DFT results

Task: estimate the r2SCAN result for C on N's site in a stack of monoclinic HfO2(010) between TiN(001) electrodes (site in the electrode's interface layer (interface 1), CN(Ti) = 5, 9.4×10¹³ cm⁻²) (remark: one site in one model; only its sign was checked against measurements).
Answer: electron barrier shift (positive for an increase in effective work function) 0.01 eV

Task: estimate the PBEsol result for H_O in a stack of (010)-oriented m-ZrO2 between (001)-oriented TiN electrodes with an O excess of 5.5 nm⁻² (interface #1, 2.0 Å from the electrode's outermost atomic layer, first shell of 1 Ti and 2 Zr, 9.2×10¹³/cm²) (remark: one site in one model; the defect moves or rebonds away from this site; includes another atom's leaving its site; includes a wider rearrangement of the stack; only its sign was checked against measurements).
Answer: electron barrier shift (positive for an increase in effective work function) -0.07 eV